formula	system	functional	remark	result
Pt(111) (clean surface)	ordered monolayer of the alcohol C4H10O (R-OH → RO* + ½ H2, R = butyl), 4.28 molecules per nm², 2 per cell	r²SCAN+rVV10 on rev-vdW-DF2 geometries	not checked against measurements	reaction energy per molecule (from the uncoated surface and the gas, negative if favourable) 0.04 eV; work function of the uncoated surface 5.84 eV
clean monoclinic ZrO2(-111)	ordered monolayer of the phosphonic acid C12H24F3O3P (R-PO(OH)2 → RPO3H* + H*, R = 12,12,12-trifluorododecyl, H* on a surface anion), 2.25 molecules per nm², 1 per cell	BEEF-vdW on rev-vdW-DF2 geometries	not checked against measurements; protons moved, so the layer isn't quite the equation's product	reaction energy per molecule (from the uncoated surface and the gas, negative if favourable) -3.55 eV
clean AlN(10-10)	ordered monolayer of the sulfonic acid C10H5F17O3S (R-SO3H → RSO3* + H*, R = 1H,1H,2H,2H-perfluorodecyl, H* on a surface anion), 2.59 molecules per nm², 2 per cell	rev-vdW-DF2	not checked against measurements	reaction energy per molecule (from the uncoated surface and the gas, negative if favourable) -5.54 eV; reaction energy per area (from the uncoated surface and the gas, negative if favourable) -14.4 eV/nm²
clean wurtzite ZnO(10-10) slab	ordered monolayer of the carboxylic acid C9H18O2 (R-COOH → RCOO* + H*, R = octyl, H* on a surface anion), 3.98 molecules per nm², 2 per cell	BEEF-vdW on rev-vdW-DF2 geometries	not checked against measurements	reaction energy per molecule (from the uncoated surface and the gas, negative if favourable) -2.43 eV